Simulation summary

When ZrTiS₂ in Pmma is calculated with r2SCAN, the formation energy is -1.7 eV/atom.
When ScPt5Sb in P4/mmm is calculated with PET-MAD-S 1.6 (machine-learned potential), the atomic volume is 17 Å³ per atom.
When C₁₈H₁₆N₂O₄ in P1̄ is calculated with r²SCAN+D3(BJ)-ATM (remark: doubtful), the harmonic average of the effective mass of holes over crystal directions is 4.440 m0.
As measured, GaN (P63mc) has a density of 6.1 g/cm³ (298 K). When B1 GaN is calculated with r2SCAN, the a-axis lattice constant is 4.225 Å, the crystallographic density Dx is 7.376 g/cm3 and the average nearest-neighbor distance is 2.112 Å.
We ran r2SCAN on K₂Sn₂O₅ in C2/m and found that its atomic volume is 18 Å³ per atom.
We ran r²SCAN+D4 on CTe₂ in Cmce and found that its atomic volume is 35 Å³ per atom.
We ran PBEsol on MnCoPtAu₆ in Cm and found that its formation energy is 0.0 eV/atom.
When Mg₃Zn₂STe₄ in R3m is calculated with HSE06, the computed Eg (direct) is 1.667 eV and the harmonic average of the effective mass of holes over crystal directions is 0.381 m0.
When InBi in P4/mmm (at 2 GPa) is calculated with BLYP, the density of states within about 0.2 eV of the Fermi energy is 0.569 states/eV per atom.
When Tl2SeCl4Br2 in I4/mmm (+1.5% biaxial strain in the (001) plane) is calculated with PBEsol, the atomic volume is 28 Å³ per atom.
When Ga₃Al₂P₂Sb₃ in I4̄m2 (+4.5% shear strain between [110] and [001]) is calculated with PBEsol (remark: doubtful: the gap is so narrow that the bands may be crossed or inverted), the computed Eg (direct) is 0.121 eV.
We ran vdW-DF-cx on SrGaTaSe₅ in C2/c and found that its atomic volume is 26 Å³ per atom.
We ran PBEsol+D3 on C₉H₈BrNO in P1̄ and found that its computed Eg is 2.8 eV.
When CsRbPdC₂ in P3m1 is calculated with HSE06, the computed Eg is 2.5 eV.
When Mn2IrO4 in Imma (Imma order with 46% unlike pairs) is calculated with LDA (remark: not the ground state), the net magnetization is 1.3 μ_B/atom.
We ran HSE06+D3(BJ) on ZrMo3S6Te2 in P3m1 and found that its density of states within about 0.4 eV of the Fermi energy is 0.136 states/eV per atom.